With LAK on r²SCAN geometries, we obtain for a Zn atom (bonded to 5 O; 3.06 Å from the defect) at interstitial H (charge +1; as a hydroxyl; nearest metals Zn at 2.3 Å, Ga at 2.4 Å, Zn at 2.8 Å, Zn at 2.9 Å and Zn at 3.1 Å) in InGaZnO<sub>4</sub> in a low-density amorphous state at 5.53 g/cm³ (remark: such values missed their lab check; a learned potential made the glass) a zinc-67 quadrupolar coupling C_Q of -17.5 MHz.
Calculations on a Zn atom (neighbours O at 1.95, 1.97 and 2.03 Å; H at 1.64 Å; nearest metal Zn at 2.82 Å; 1.64 Å from the defect) at an O vacancy holding one H (charge -1; as H on metal; the missing O was bonded to 2 In and 2 Zn; nearest metals Zn at 1.8 Å, In at 2.0 Å, In at 2.3 Å, Zn at 2.4 Å and Zn at 3.3 Å) in amorphous ternary oxide containing indium and zinc in a mole ratio of 1 to 3 with HSE06 on r²SCAN geometries (remark: such values missed their lab check; a learned potential made the glass; it may ionize in a larger cell; metals trap two of the electrons, and in HSE06 such forms are almost never as stable as charge +1) yield a zinc-67 quadrupolar coupling C_Q of 18.4 MHz and an asymmetry parameter η of the electric field gradient tensor of 0.65.
Calculations on a Zn atom (bonded to 4 O; 2.34 Å from the defect) at interstitial H (charge +1; as a hydroxyl; nearest metals Zn at 2.3 Å, Zn at 2.4 Å, Zn at 2.4 Å, Zn at 2.5 Å and Zn at 2.9 Å) in amorphous ternary oxide containing indium and zinc in a mole ratio of 1 to 5 with HSE06 on r²SCAN geometries (remark: such values missed their lab check; a learned potential made the glass; includes a lasting rearrangement of the glass) yield a zinc-67 quadrupolar coupling C_Q of 21.6 MHz.
With r2SCAN, we obtain for a Zn atom (bonded to 5 O; 3.54 Å from the defect) at an O vacancy (charge 0; the missing O was bonded to 1 In, 1 Ga and 2 Zn; nearest metals Ga at 1.7 Å, Zn at 1.7 Å, Zn at 1.9 Å, In at 2.8 Å and Ga at 3.5 Å) in amorphous In-Ga-Zn oxide (In:Ga:Zn = 1:3:6) (remark: such values missed their lab check; a learned potential made the glass) a zinc-67 quadrupolar coupling C_Q of -14.2 MHz and an asymmetry parameter η of the electric field gradient tensor of 0.66.
With HSE06 on r²SCAN geometries, we obtain for a Zn atom (bonded to 4 O; 2.11 Å from the defect) at an O vacancy (charge 0; the missing O was bonded to 2 Ga and 2 Zn; nearest metals Ga at 1.4 Å, Ga at 1.6 Å, Zn at 2.1 Å, Zn at 2.6 Å and Ga at 3.4 Å) in amorphous ternary oxide containing gallium and zinc in a mole ratio of 2 to 1 (remark: such values missed their lab check; a learned potential made the glass) a zinc-67 quadrupolar coupling C_Q of -27.2 MHz.
Calculations on a Zn atom (bonded to 4 O at 1.88 to 2.02 Å) in a-InGaZnO (In:Ga:Zn = 2:1:1) (defect-free, melt-quenched sample 3) with r2SCAN (remark: such values missed their lab check; a learned potential made the glass) yield a zinc-67 quadrupolar coupling C_Q of 21.4 MHz and an asymmetry parameter η of the electric field gradient tensor of 0.76.
With HSE06 on r²SCAN geometries, we obtain for a Zn atom (bonded to 4 O; 3.77 Å from the defect) at an O vacancy holding one H (charge +1; as H on metal; the missing O was bonded to 1 In, 1 Ga and 1 Zn; nearest metals Ga at 1.9 Å, Zn at 2.3 Å, In at 2.6 Å, Zn at 3.0 Å and In at 3.5 Å) in a-InGaZnO (In:Ga:Zn = 4:2:3) (remark: such values missed their lab check; a learned potential made the glass) a zinc-67 quadrupolar coupling C_Q of 17.6 MHz.
Calculations on a Zn atom (bonded to 4 O; to 5 O without the defect; 3.91 Å from the defect) at interstitial H (charge +1; as a hydroxyl; nearest metals Zn at 2.5 Å, Zn at 2.6 Å, In at 2.7 Å, In at 3.0 Å and Zn at 3.3 Å) in a-InGaZnO (In:Ga:Zn = 5:1:6) with HSE06 on r²SCAN geometries (remark: such values missed their lab check; a learned potential made the glass) yield a zinc-67 quadrupolar coupling C_Q of 23.3 MHz.
Calculations on a Zn atom (bonded to 4 O; 2.92 Å from the defect) at interstitial H (charge -1; as H on metal; nearest metals In at 1.8 Å, Zn at 2.3 Å, Zn at 2.7 Å, Zn at 2.9 Å and Zn at 3.0 Å) in amorphous In-Zn oxide (In:Zn = 1:1) with LAK on r²SCAN geometries (remark: such values missed their lab check; a learned potential made the glass; usually not the lowest form at this charge; includes a lasting rearrangement of the glass) yield a zinc-67 quadrupolar coupling C_Q of 25.9 MHz.
Calculations on a Zn atom (bonded to 4 O at 1.92 to 2.08 Å) in amorphous In-Ga-Zn oxide (In:Ga:Zn = 1:3:2) (defect-free, quenched sample 3) with LAK on r²SCAN geometries (remark: such values missed their lab check; a learned potential made the glass) yield a zinc-67 quadrupolar coupling C_Q of 17.6 MHz.
With r2SCAN, we obtain for a Zn atom (bonded to 5 O at 1.99 to 2.13 Å) in amorphous Ga-Zn oxide (Ga:Zn = 1:2) (defect-free, quenched sample 1) (remark: such values missed their lab check; a learned potential made the glass) a zinc-67 quadrupolar coupling C_Q of 13.9 MHz and an asymmetry parameter η of the electric field gradient tensor of 0.59.
Calculations on a Zn atom (bonded to 5 O; to 4 O without the defect; 3.70 Å from the defect) at an O vacancy (charge 0; the missing O was bonded to 1 In and 2 Zn; nearest metals In at 1.2 Å, Zn at 2.3 Å, Zn at 2.4 Å, In at 3.0 Å and Zn at 3.1 Å) in amorphous In-Ga-Zn oxide (In:Ga:Zn = 2:1:3) with r2SCAN (remark: such values missed their lab check; a learned potential made the glass; includes a lasting rearrangement of the glass; the sign means little, as η is near 1) yield a zinc-67 quadrupolar coupling C_Q of -25.5 MHz and an asymmetry parameter η of the electric field gradient tensor of 0.93.
With LAK on r²SCAN geometries, we obtain for a Zn atom (bonded to 4 O at 1.93 to 2.05 Å) (the higher in coupling of 2 such) in amorphous ternary oxide containing gallium and zinc in a mole ratio of 1 to 5 (defect-free, melt-quenched sample 2) (remark: such values missed their lab check; a learned potential made the glass) a zinc-67 quadrupolar coupling C_Q of 21.6 MHz.
Calculations on a Zn atom (bonded to 4 O at 1.90 to 2.08 Å) in amorphous In-Ga-Zn oxide (In:Ga:Zn = 1:1:4) (defect-free, quenched sample 3) with LAK on r²SCAN geometries (remark: such values missed their lab check; a learned potential made the glass) yield a zinc-67 quadrupolar coupling C_Q of 21.1 MHz.
With HSE06 on r²SCAN geometries, we obtain for a Zn atom (bonded to 4 O; 3.99 Å from the defect) at an O vacancy (charge 0; the missing O was bonded to 1 In, 1 Ga and 2 Zn; nearest metals Zn at 1.6 Å, Zn at 1.7 Å, In at 2.1 Å, Ga at 2.9 Å and Ga at 3.7 Å) in a-InGaZnO (In:Ga:Zn = 1:1:2) (remark: such values missed their lab check; a learned potential made the glass; includes a lasting rearrangement of the glass) a zinc-67 quadrupolar coupling C_Q of -34.4 MHz.
Calculations on a Zn atom (bonded to 4 O; 3.05 Å from the defect) at an O vacancy holding one H (charge -1; as H on metal; the missing O was bonded to 2 In and 2 Zn; nearest metals In at 1.3 Å, In at 1.7 Å, In at 2.8 Å, Zn at 3.8 Å and Ga at 3.8 Å) in amorphous In-Ga-Zn oxide (In:Ga:Zn = 3:1:2) with LAK on r²SCAN geometries (remark: such values missed their lab check; a learned potential made the glass; metals trap two of the electrons, and in HSE06 such forms are almost never as stable as charge +1) yield a zinc-67 quadrupolar coupling C_Q of 16.2 MHz.
Calculations on a Zn atom (with a share of the trapped electrons; neighbours O at 1.99, 2.00 and 2.08 Å; nearest metal Ga at 2.39 Å; 1.59 Å from the defect) at an O vacancy (charge 0; the missing O was bonded to 1 Ga and 2 Zn; nearest metals Ga at 1.4 Å, Zn at 1.6 Å, Zn at 2.2 Å, Ga at 3.1 Å and Ga at 3.5 Å) in amorphous Ga-Zn oxide (Ga:Zn = 1:1) with LAK on r²SCAN geometries (remark: such values missed their lab check; a learned potential made the glass) yield a zinc-67 quadrupolar coupling C_Q of 19.0 MHz and an asymmetry parameter η of the electric field gradient tensor of 0.66.